Computed values

At the PBEsol on HSE06 geometries level, substitutional scandium (ScSi) in diamond cubic Si (charge 0, spin 1/2, about Cs symmetry, nucleus: Si with 4 Si at 2.35 to 2.36 Å, 7.17 Å from the atom with the most spin, mean of 2 alike) (remark: sensitive to the k-mesh; the isotropic part lacks core polarization) shows an isotropic HFCC of ²⁹Si of -2.46 MHz and a ²⁹Si dipolar hyperfine coupling T (A∥ = a_iso + 2T) of -1.34 MHz.

According to DD-PBE0 on HSE06 geometries, a complex of a fluorine-on-carbon substitution and a phosphorus-on-silicon substitution (FC–PSi) in 4H-SiC (space group P6₃mc) (4H polytype, charge +1, spin 1/2, on the hexagonal site of Si and the quasi-cubic site of C, about C1 symmetry, nucleus: Si with 4 C at 1.88 to 1.90 Å, 2.96 Å from the atom with the most spin) (remark: the isotropic part lacks core polarization) has an isotropic HFCC of ²⁹Si of -23.3 MHz and a ²⁹Si dipolar hyperfine coupling T (A∥ = a_iso + 2T) of -1.91 MHz.

At the PBEsol on HSE06 geometries level, an antimony-on-nitrogen substitution (SbN) in beta-Si₃N₄ (space group P6₃/m) (charge -1, spin 1/2, on the N site with 3 Si at a mean 1.74 Å, about Cs symmetry, nucleus: Si with 4 N at 1.68 to 1.75 Å, 3.1 Å from the atom with the most spin, mean of 2 alike) (remark: this charge is never the stable one; the isotropic part lacks core polarization) shows an isotropic HFCC of ²⁹Si of -108 MHz and a ²⁹Si dipolar hyperfine coupling T (A∥ = a_iso + 2T) of -5.43 MHz.